Calculated properties

[DFT-PBEsol] dyscrasite (Ag3Sb) in Pmm2, #25: N(E) within ~0.4 eV of E_F = 0.288 states/eV per atom
[DFT (LDA)] silver subfluoride in P-3m1, #164: N(E) within ~0.4 eV of E_F = 0.118 states/eV per atom
[r2SCAN+SOC] Hf2N6NbTaZr2 in Amm2, #38: N(E) within ~0.4 eV of E_F = 0.318 states/eV per atom
[DFT (LDA)] Rh-Al compound RhAl2 in P4/mmm, #123, neutral aluminum monovacancy, 24-atom supercell: N(E) within ~0.4 eV of E_F = 0.358 states/eV per atom
[optB88-vdW] tantalum gold sulfide Ta5AuS in F-43m, #216, phosphorus substitutional on sulfur, substituted fraction x = 1/4: N(E) within ~0.4 eV of E_F = 0.601 states/eV per atom
[DFT (r2SCAN)] Ti-Nb-Al compound Ti2NbAl9 in C2/m, #12, tin substitutional on aluminum (site 1 of 4), substituted fraction x = 1/18: N(E) within ~0.4 eV of E_F = 0.306 states/eV per atom
[DFT-PBE] Au-Cu-Sn compound Au3Cu3Sn2 in Amm2, #38, silver substitutional on gold (site 2 of 2), 16.7% Ag doping: N(E) within ~0.4 eV of E_F = 0.278 states/eV per atom
[DFT (r2SCAN)] indium telluride In3Te4 in R-3m, #166, selenium substitutional on tellurium (3-fold site), substituted fraction x = 1/16: N(E) within ~0.4 eV of E_F = 0.220 states/eV per atom